zinc-blende ZnTe, Fe_{Zn}, defect conc. 1E20/cm³, zero charge, 4 unpaired e⁻; r2SCAN + T-matrix and Boltzmann transport (remark: this method missed its lab check; leaves out scattering by the defect's spin or reorientation); κ_lat at 300 K with the defects modeled as pure mass disorder: 18.0 W/m-K; LTC at 300 K with the defect modelled solely by changes in interatomic force constants: 17.1 W/m-K
α-cristobalite SiO2(101) with 4.9 single silanols per nm², band of the bend of OH bonded to Si (mixed with the Si-O stretch of OH bonded to Si; motion of the slab's own bonds; the higher in wavenumber of 2 such; 4 modes per cell) at the reacting site before the step O-SiMe3* + Al2Me6 → O-Al2Me5* + SiMe4 (earlier: SiMe3(NMe2) binds at O-H and loses NMe2 as HNMe2), 1.6 nm² cell; r2SCAN+rVV10 (remark: not checked against measurements); per-cell infrared absorption intensity for light polarized normal to the surface: 15 km/mol
wurtzite ZnO [P63mc], In on Zn's site next to a vacancy of Zn, net spin 1 μB at charge 0 and 0 μB at charge -1; DD-r2SCAN (remark: such values missed their lab check); structural relaxation energy of the q = 0 state from the atomic positions of the q = -1 state: 0.76 eV; electron–phonon coupling strength (Huang–Rhys factor) in charge state 0, from the geometry of charge state -1: 23; effective vibrational energy ħΩ of the charge 0 state along the 0/-1 configuration coordinate: 27 meV; structural relaxation energy of the q = -1 state from the atomic positions of the q = 0 state: 0.98 eV; electron–phonon coupling strength (Huang–Rhys factor) in charge state -1, from the geometry of charge state 0: 26; effective vibrational energy ħΩ of the charge -1 state along the 0/-1 configuration coordinate: 33 meV
Si2CN4 [Aea2], W_{C}; DD-RSH-CAM (remark: a further charge may be stable; the carriers may be the host's own; a charge may not be stable); q_min (lowest stable charge state): -4 e
reactant complex of the gas-phase abstraction Pt(CH3)3Cp + NH2 → Pt(CH2)(CH3)2Cp + NH3, spin multiplicity 2; ωB97X-D3(BJ); r_C–H (bond cleaved in the reaction): 1.10 Å; Mayer bond order of the reaction's scissile C–H bond: 0.95; N–H separation for the bond created by the reaction: 2.98 Å; Mayer bond index of the N-H bond that the reaction creates: 0.00
wurtzite AlN, nearest-neighbor Ca_{Al}–Si_{Al} pair, charge +1, spin 1/2, about C1 symmetry, nucleus: Al with 4 N at 1.86 to 1.90 Å, 1.9 Å from the atom with the most spin, the higher in isotropic coupling's size of 2 such; r2SCAN on HSE06 geometries (remark: the isotropic part lacks core polarization); isotropic component of the aluminum-27 hyperfine interaction: -26.7 MHz; ²⁷Al anisotropic hyperfine constant b (A∥ = a + 2b): 0.56 MHz
CuAu-I ordered InGaAs2 [P-4m2], Ti_{Ga}, spin state with total moment 0 μB for defect charge +1 and 1 μB for defect charge 0; HSE06 (remark: such values missed their lab check); structural relaxation energy of the q = +1 state from the atomic positions of the q = 0 state: 0.16 eV; electron–phonon coupling strength (Huang–Rhys factor) in charge state +1, from the geometry of charge state 0: 7.2; effective vibrational energy ħΩ of the charge +1 state along the +1/0 configuration coordinate: 21 meV; structural relaxation energy of the q = 0 state from the atomic positions of the q = +1 state: 0.16 eV; electron–phonon coupling strength (Huang–Rhys factor) in charge state 0, from the geometry of charge state +1: 7.3; effective vibrational energy ħΩ of the charge 0 state along the +1/0 configuration coordinate: 21 meV
hydroxylated monoclinic HfO2(001) surface (7.6 bridging OH/nm²), C atom (bonded to 3 H and N; one of 6 alike) of intact adsorbed HfCp(NMe2)3, at a coverage of 0.95/nm²; r2SCAN+rVV10 (remark: partly dissociated, with a bond stretched by over 18%; at best metastable, as a reacted form is lower); minimum C–H bond length: 1.09 Å; distance from C to its farthest bonded H neighbor: 1.10 Å; C–N bond length: 1.46 Å; height above the topmost non-hydrogen atom of the adsorbate-free surface: 4.5 Å
Si0.5Ge0.5(100)-(2 × 1) with singly H-capped dimer atoms and 6.5 × 10¹⁴ cm⁻² of H replaced by F, recoil ejection of Si from the surface, kick along the outward normal to the Si atom and not to its ligands, which has 3 Si-F and 1 Si-Ge bonds to the surface or its ligands and lies 0.98 Å below the highest atom, 1.22 nm² cell at 0 K; r²SCAN (remark: Bader's method divides the host's own bonds unreliably); Bader charge on the kicked Si atom before the kick: 2.53 e; avg. Bader charge (bonded Ge neighbors, pre-kick): -0.15 e
TiTaN2 [I41/amd], Rh_{Ta}, ordered alloy; RPBE on r2SCAN geometries (remark: not checked against measurements); defect formation energy of dissolved Rh, chemical potentials fixed by bulk Rh and bulk Ta: 2.82 eV
the aqueous oxidation of the Si-Si bond of SiH2-Si on an edge of a ten-atom cage cut from silicon and capped with H, as on a (100) face (a cluster model of silicon) by ClO⁻, 3 further explicit waters, etchant at 1 mol/L, multistep oxidation; ωB97M-V/SMD//B3LYP-D4 (remark: this method missed its lab check; only the oxidant's O transfer was searched, and its Cl transfer may be much faster); gas-phase electronic contribution to ΔG‡ at 25 °C: -79.2 kJ mol⁻¹; continuum solvation contribution to the Gibbs energy of activation at 25 °C: 75.5 kJ mol⁻¹; ΔZPVE term in ΔG‡ (25 °C): 7.9 kJ mol⁻¹; thermal correction to ΔH‡ at 25 °C (ZPE not included): -0.1 kJ mol⁻¹; −TΔ‡S (25 °C): 57.0 kJ mol⁻¹
diamond cubic Si [Fd-3m], nearest-neighbor Au_{Si}–Li_{i} pair, charge +1, spin 3/2, about C3v symmetry, nucleus: Si with 3 Si at 2.35 to 2.38 Å, 1 Au at 2.47 Å and 1 Li at 2.77 Å, 2.47 Å from the atom with the most spin, mean of 3 alike; PBEsol on HSE06 geometries (remark: the ground state is unsure; the isotropic part lacks core polarization); isotropic part of the ²⁹Si hyperfine tensor: -22.9 MHz; silicon-29 dipolar hyperfine coupling constant (A∥ − A_iso)/2: -7.71 MHz